Simulation summary

BEEF-vdW gives InGeSb (P213) a cell volume per atom of 29 Å^3/atom.